Task: estimate the DFT (r2SCAN) result for Dy6Co2Al (space group Immm).
Answer: stiffness matrix element C11 105 GPa, stiffness matrix element C12 34.7 GPa, stiffness matrix element C13 37.9 GPa, stiffness matrix element C22 90.3 GPa, stiffness matrix element C23 29.3 GPa and stiffness matrix element C33 96.6 GPa

Q: What does DFT (r2SCAN) give for BaRuO4 (space group P21/c)?
A: The stiffness matrix element C11 is 107 GPa, the stiffness matrix element C12 is 25.2 GPa, the stiffness matrix element C13 is 24.4 GPa, the stiffness matrix element C22 is 90.0 GPa, the stiffness matrix element C23 is 29.3 GPa and the stiffness matrix element C33 is 86.0 GPa.

Q: What does r2SCAN+rVV10 give for CuGa4AlTe8 (space group P-42m)?
A: The stiffness matrix element C11 is 58.9 GPa, the stiffness matrix element C12 is 32.7 GPa, the stiffness matrix element C13 is 27.6 GPa, the stiffness matrix element C33 is 57.9 GPa, the stiffness matrix element C44 is 29.2 GPa and the stiffness matrix element C66 is 34.8 GPa.

Task: estimate the DFT (r2SCAN) result for LaYGa4 (space group I-4m2).
Answer: stiffness matrix element C11 128 GPa, stiffness matrix element C12 54.2 GPa, stiffness matrix element C13 39.9 GPa, stiffness matrix element C33 182 GPa, stiffness matrix element C44 56.0 GPa and stiffness matrix element C66 59.5 GPa